{"formula": "triclinic C31H16Br2N9", "sg": "P-1, triclinic", "xc": "B1WC", "calculated band gap [eV]": 0.3}
{"formula": "FeCoMn4", "sg": "P21/m", "xc": "PBEsol", "remark": "doubtful", "volume [Å³ per atom]": 10}